Calculated properties

Calculations on Zr3CrCo8 in R3m with DFT-PBE yield a ΔHf of -0.2 eV/atom.